* MgCd4S5 (R3m), holes: HSE06 with spin–orbit coupling S at carrier concentration 1e+18 cm⁻³ and T = 300 K 550 μV/K, S at carrier concentration 1e+19 cm⁻³ and T = 300 K 354 μV/K, S at carrier concentration 1e+20 cm⁻³ and T = 300 K 172 μV/K, S at carrier concentration 1e+21 cm⁻³ and T = 300 K 57 μV/K